Simulation summary

The 24 Ga atoms in a-InGaZnO4 (no defects, quench #5) was studied in HSE06 on r2SCAN geometries (remark: such values missed their lab check; a learned potential made the glass), where its mean absolute C_Q(⁷¹Ga) (all sites) equals 17.3 MHz, its mean absolute ⁷¹Ga quadrupolar coupling constant C_Q over the 18 sites coordinated by 4 O atoms equals 17.1 MHz and its mean absolute ⁷¹Ga quadrupolar coupling constant C_Q over the 5 sites coordinated by 5 O atoms equals 19.6 MHz.